Computed values

When an O atom (bonded to 1 In, 1 Ga and 2 Zn at 1.91 to 2.27 Å) in amorphous In-Ga-Zn oxide (In:Ga:Zn = 1:2:1) (defect-free, quenched sample 3) is calculated with HSE06 on r2SCAN geometries (remark: such values missed their lab check; a learned potential made the glass), the quadrupole coupling C_Q of ¹⁷O is 3.77 MHz.